Simulation summary

Formula & Symmetry & System & Theory & Remark & Result \\
\hline
ordered Hf$_{0.5}$Zr$_{0.5}$O$_{2}$ & Pc & (Ga$_{Hf}$ + Vac$_{O}$) complex, polar orthorhombic phase, Hf and Zr in alternate (001) planes, charge 0, spin 1/2, on the O site with 2 Hf and 1 Zr at a mean 2.11 Å, about C1 symmetry, nucleus: O with 2 Zr at 2.09 to 2.21 Å, 1 Hf at 2.19 Å and 1 Ga at 2.27 Å, 2.27 Å from the atom with the most spin & r2SCAN on HSE06 geometries & this charge is never the stable one & electric quadrupole interaction constant eQV_zz/h of O-17 -1.71 MHz; site spin magnetisation (Voronoi-cell integration) 0.017 electrons \\
alpha-Al$_{2}$O$_{3}$ & - & Au$_{Al}$ defect, charge -1, spin 1/2, about C1 symmetry, nucleus: O with 3 Al at 1.81 to 1.93 Å and 1 Au at 2.05 Å, 2.05 Å from the atom with the most spin & PBEsol on HSE06 geometries & the sign means little, as η is near 1 & electric quadrupole interaction constant eQV_zz/h of O-17 -2.76 MHz \\
ZnO & - & (Li$_{Zn}$ + N$_{O}$) complex, charge -1, spin 1/2, about C3v symmetry, nucleus: O with 1 Li at 1.92 Å and 3 Zn at 1.93 to 1.94 Å, 3.35 Å from the atom with the most spin, mean of 3 alike & r2SCAN on HSE06 geometries & - & electric quadrupole interaction constant eQV_zz/h of O-17 2.81 MHz; site spin magnetisation (Voronoi-cell integration) 0.006 electrons \\
baddeleyite-type HfO$_{2}$ & - & (S$_{O}$ + Sr$_{Hf}$) complex, charge -1, spin 1/2, on the O site with 3 Hf at a mean 2.08 Å, about C1 symmetry, nucleus: O with 3 Hf at 2.09 to 2.15 Å, 2.56 Å from the atom with the most spin & DD-PBE0 on HSE06 geometries & this charge is never the stable one; the sign means little, as η is near 1 & electric quadrupole interaction constant eQV_zz/h of O-17 1.40 MHz \\